Calculated properties

Task: estimate the LAK on r²SCAN geometries result for an O atom (bonded to 3 Ga; 2.67 Å from the defect) at an O vacancy holding one H (charge +1; as H on metal; the missing O was bonded to 4 Ga; nearest metals Ga at 1.8 Å, Ga at 2.1 Å, Ga at 2.2 Å, Ga at 2.3 Å and Ga at 3.4 Å) in amorphous Ga2O3 (remark: such values missed their lab check; a learned potential made the glass).
Answer: ¹⁷O quadrupolar coupling constant C_Q 4.14 MHz

Q: What does HSE06 on r²SCAN geometries give for an O atom (bonded to 3 Ga at 1.80 to 1.95 Å) in low-density a-InGaZnO4 (ρ = 5.53 g/cm³) (defect-free, quenched sample 7) (remark: such values missed their lab check; a learned potential made the glass)?
A: The ¹⁷O quadrupolar coupling constant C_Q is 4.91 MHz.

Task: estimate the DFT-r2SCAN result for an O atom (bonded to 2 Ga and 1 Zn; 2.97 Å from the defect) at interstitial H (charge +1; as a hydroxyl; nearest metals In at 2.6 Å, Ga at 2.6 Å, In at 2.8 Å, In at 3.1 Å and In at 3.1 Å) in amorphous multicomponent oxide with In, Ga and Zn cations in a mole ratio of 3:2:1 (remark: such values missed their lab check; a learned potential made the glass; includes a lasting rearrangement of the glass).
Answer: ¹⁷O quadrupolar coupling constant C_Q 4.43 MHz and EFG tensor asymmetry 0.84

Task: estimate the DFT-r2SCAN result for an O atom (bonded to 2 In and 1 Zn at 1.88 to 2.14 Å) in amorphous multicomponent oxide with In, Ga and Zn cations in a mole ratio of 4:2:3 (defect-free, quenched sample 5) (remark: such values missed their lab check; a learned potential made the glass).
Answer: ¹⁷O quadrupolar coupling constant C_Q 4.89 MHz and EFG tensor asymmetry 0.51

Task: estimate the HSE06 on r²SCAN geometries result for an O atom (of a hydroxyl; neighbours Zn at 1.99 Å (which has 4 O), Zn at 2.19 Å (5 O), In at 2.28 Å (6 O); H at 0.969 Å; 0.97 Å from the defect) at interstitial H (charge -1; as a hydroxyl; nearest metals Zn at 2.4 Å, Zn at 2.5 Å, In at 2.7 Å, Zn at 2.8 Å and Zn at 3.3 Å) in amorphous multicomponent oxide with In, Ga and Zn cations in a mole ratio of 1:1:2 (remark: such values missed their lab check; a learned potential made the glass; metals trap two of the electrons, and in HSE06 such forms are almost never as stable as charge +1; includes a lasting rearrangement of the glass).
Answer: ¹⁷O quadrupolar coupling constant C_Q -6.42 MHz and EFG tensor asymmetry 0.72

Task: estimate the HSE06 on r²SCAN geometries result for an O atom (bonded to 3 In and 1 Zn; 3.53 Å from the defect) at an O vacancy (charge 0; the missing O was bonded to 3 In and 1 Ga; nearest metals In at 2.1 Å, In at 2.1 Å, Ga at 2.2 Å, In at 2.4 Å and In at 2.6 Å) in amorphous multicomponent oxide with In, Ga and Zn cations in a mole ratio of 3:1:1 (remark: such values missed their lab check; a learned potential made the glass; it may ionize in a larger cell).
Answer: ¹⁷O quadrupolar coupling constant C_Q 2.65 MHz

Task: estimate the LAK on r²SCAN geometries result for an O atom (bonded to 4 Zn; 2.92 Å from the defect) at an O vacancy holding one H (charge -1; as H on metal; the missing O was bonded to 4 Zn; nearest metals Zn at 1.4 Å, Zn at 1.6 Å, Zn at 1.8 Å, Zn at 2.2 Å and Zn at 3.6 Å) in amorphous Ga-Zn oxide (Ga:Zn = 1:5) (remark: such values missed their lab check; a learned potential made the glass; metals trap two of the electrons, and in HSE06 such forms are almost never as stable as charge +1).
Answer: ¹⁷O quadrupolar coupling constant C_Q -1.73 MHz

Task: estimate the HSE06 on r²SCAN geometries result for an O atom (bonded to 1 In, 1 Ga and 1 Zn; 3.36 Å from the defect) at an O vacancy (charge +2; the missing O was bonded to 2 In and 1 Ga; nearest metals Ga at 2.0 Å, Ga at 2.4 Å, In at 2.4 Å, In at 3.0 Å and Ga at 3.0 Å) in amorphous In-Ga-Zn oxide (In:Ga:Zn = 1:3:2) (remark: such values missed their lab check; a learned potential made the glass; includes a lasting rearrangement of the glass).
Answer: ¹⁷O quadrupolar coupling constant C_Q 5.89 MHz

Q: What does LAK on r²SCAN geometries give for an O atom (bonded to 1 Ga and 3 Zn; 3.94 Å from the defect) at an O vacancy holding one H (charge +1; as H on metal; the missing O was bonded to 2 Ga and 1 Zn; nearest metals Ga at 1.8 Å, Zn at 1.9 Å, Zn at 2.5 Å, Ga at 3.2 Å and Zn at 3.6 Å) in non-crystalline Ga-Zn oxide of metal composition Ga:Zn = 1:2 (remark: such values missed their lab check; a learned potential made the glass; includes a lasting rearrangement of the glass)?
A: The ¹⁷O quadrupolar coupling constant C_Q is -0.88 MHz.

Task: estimate the LAK on r²SCAN geometries result for an O atom (bonded to 1 In and 3 Zn; 2.72 Å from the defect) at interstitial H (charge -1; as a hydroxyl; nearest metals Zn at 2.4 Å, Zn at 2.5 Å, Zn at 2.6 Å, Zn at 2.6 Å and Zn at 2.7 Å) in amorphous In-Zn oxide (In:Zn = 1:3) (remark: such values missed their lab check; a learned potential made the glass; it may ionize in a larger cell; metals trap two of the electrons, and in HSE06 such forms are almost never as stable as charge +1).
Answer: ¹⁷O quadrupolar coupling constant C_Q -2.49 MHz

Task: estimate the LAK on r²SCAN geometries result for an O atom (bonded to 1 In and 2 Ga; 2.84 Å from the defect) at an O vacancy holding two H (charge 0; as two H on metals; the missing O was bonded to 4 Ga; nearest metals Ga at 1.6 Å, Ga at 2.1 Å, Ga at 2.3 Å, Ga at 2.3 Å and Ga at 3.2 Å) in amorphous In-Ga oxide (In:Ga = 1:2) (remark: such values missed their lab check; a learned potential made the glass).
Answer: ¹⁷O quadrupolar coupling constant C_Q 5.04 MHz

Task: estimate the LAK on r²SCAN geometries result for an O atom (bonded to 2 In, 1 Ga and 1 Zn; to 1 In, 1 Ga and 1 Zn without the defect; 3.27 Å from the defect) at interstitial H (charge -1; as a hydroxyl; nearest metals Zn at 2.5 Å, In at 2.8 Å, In at 2.8 Å, Ga at 3.0 Å and Ga at 3.1 Å) in amorphous multicomponent oxide with In, Ga and Zn cations in a mole ratio of 4:1:1 (remark: such values missed their lab check; a learned potential made the glass; it may ionize in a larger cell; metals trap two of the electrons, and in HSE06 such forms are almost never as stable as charge +1).
Answer: ¹⁷O quadrupolar coupling constant C_Q -3.80 MHz

Task: estimate the LAK on r²SCAN geometries result for an O atom (bonded to 2 In and 1 Ga at 1.82 to 2.17 Å) in amorphous multicomponent oxide with In, Ga and Zn cations in a mole ratio of 2:2:1 (defect-free, quenched sample 7) (remark: such values missed their lab check; a learned potential made the glass).
Answer: ¹⁷O quadrupolar coupling constant C_Q 4.26 MHz

Task: estimate the DFT-r2SCAN result for an O atom (bonded to 3 In and 1 Zn; 3.50 Å from the defect) (the lower in coupling of 2 such) at an O vacancy (charge 0; the missing O was bonded to 2 In and 1 Ga; nearest metals Ga at 1.6 Å, In at 1.7 Å, In at 2.2 Å, Zn at 3.8 Å and In at 3.9 Å) in amorphous multicomponent oxide with In, Ga and Zn cations in a mole ratio of 2:1:1 (remark: such values missed their lab check; a learned potential made the glass).
Answer: ¹⁷O quadrupolar coupling constant C_Q 2.14 MHz and EFG tensor asymmetry 0.43

Task: estimate the HSE06 on r²SCAN geometries result for an O atom (bonded to 4 In; 3.99 Å from the defect) at interstitial H (charge -1; as H on metal; nearest metals In at 1.9 Å, In at 2.3 Å, In at 2.9 Å, Ga at 3.1 Å and Ga at 3.4 Å) in amorphous In-Ga-Zn oxide (In:Ga:Zn = 10:1:1) (remark: such values missed their lab check; a learned potential made the glass; usually not the lowest form at this charge).
Answer: ¹⁷O quadrupolar coupling constant C_Q 1.22 MHz

Q: What does LAK on r²SCAN geometries give for an O atom (neighbours Ga at 1.92 Å (which has 4 O), Ga at 1.98 Å (4 O), Zn at 2.06 Å (4 O), Zn at 2.09 Å (4 O); 1.46 Å from the defect) at an O vacancy (charge +2; the missing O was bonded to 1 In, 1 Ga and 2 Zn; nearest metals Zn at 1.7 Å, Zn at 2.1 Å, Ga at 2.3 Å, In at 2.7 Å and Zn at 3.1 Å) in amorphous multicomponent oxide with In, Ga and Zn cations in a mole ratio of 1:1:4 (remark: such values missed their lab check; a learned potential made the glass)?
A: The ¹⁷O quadrupolar coupling constant C_Q is 2.08 MHz and the EFG tensor asymmetry is 0.74.

Q: What does r²SCAN with semicore states give for an O atom (bonded to 1 Ga and 2 Zn at 1.83 to 1.98 Å) in amorphous In-Ga-Zn oxide (In:Ga:Zn = 5:1:6) (defect-free, quenched sample 1) (remark: such values missed their lab check; a learned potential made the glass)?
A: The ¹⁷O quadrupolar coupling constant C_Q is -4.15 MHz.

Q: What does LAK on r²SCAN geometries give for an O atom (bonded to 3 Ga; 2.93 Å from the defect) at an O vacancy holding one H (charge +1; as H on metal; the missing O was bonded to 2 Ga and 2 Zn; nearest metals Ga at 1.8 Å, Zn at 2.0 Å, Ga at 2.5 Å, Zn at 2.7 Å and Zn at 2.9 Å) in non-crystalline Ga-Zn oxide of metal composition Ga:Zn = 1:1 (remark: such values missed their lab check; a learned potential made the glass)?
A: The ¹⁷O quadrupolar coupling constant C_Q is 4.89 MHz.

Q: What does r²SCAN with semicore states give for an O atom (bonded to 2 In and 2 Zn at 1.95 to 2.26 Å) in amorphous multicomponent oxide with In, Ga and Zn cations in a mole ratio of 2:1:2 (defect-free, quenched sample 1) (remark: such values missed their lab check; a learned potential made the glass)?
A: The ¹⁷O quadrupolar coupling constant C_Q is -1.59 MHz.

Task: estimate the DFT-r2SCAN result for an O atom (bonded to 3 Zn; 3.23 Å from the defect) at an O vacancy (charge 0; the missing O was bonded to 2 Ga and 2 Zn; nearest metals Ga at 1.4 Å, Ga at 1.6 Å, Zn at 2.1 Å, Zn at 2.5 Å and Zn at 3.3 Å) in amorphous multicomponent oxide with In, Ga and Zn cations in a mole ratio of 1:3:6 (remark: such values missed their lab check; a learned potential made the glass).
Answer: ¹⁷O quadrupolar coupling constant C_Q 4.39 MHz and EFG tensor asymmetry 0.17

Q: What does LAK on r²SCAN geometries give for an O atom (bonded to 3 In and 1 Ga; 2.72 Å from the defect) at an O vacancy holding one H (charge -1; as H on metal; the missing O was bonded to 3 In and 1 Ga; nearest metals In at 2.0 Å, Ga at 2.1 Å, In at 2.5 Å, In at 3.3 Å and In at 3.6 Å) in non-crystalline In-Ga oxide of metal composition In:Ga = 3:1 (remark: such values missed their lab check; a learned potential made the glass; it may ionize in a larger cell; metals trap two of the electrons, and in HSE06 such forms are almost never as stable as charge +1; includes a lasting rearrangement of the glass)?
A: The ¹⁷O quadrupolar coupling constant C_Q is -2.65 MHz.

Q: What does LAK on r²SCAN geometries give for an O atom (bonded to 1 In and 3 Zn at 1.99 to 2.08 Å) in non-crystalline In-Zn oxide of metal composition In:Zn = 1:5 (defect-free, quenched sample 1) (remark: such values missed their lab check; a learned potential made the glass)?
A: The ¹⁷O quadrupolar coupling constant C_Q is -2.53 MHz.

Task: estimate the LAK on r²SCAN geometries result for an O atom (bonded to 1 In, 1 Ga and 1 Zn; 3.52 Å from the defect) at interstitial H (charge +1; as a hydroxyl; nearest metals In at 2.7 Å, Ga at 2.9 Å, In at 2.9 Å, Ga at 3.2 Å and Ga at 3.3 Å) in amorphous multicomponent oxide with In, Ga and Zn cations in a mole ratio of 1:2:1 (remark: such values missed their lab check; a learned potential made the glass; includes a lasting rearrangement of the glass).
Answer: ¹⁷O quadrupolar coupling constant C_Q 4.59 MHz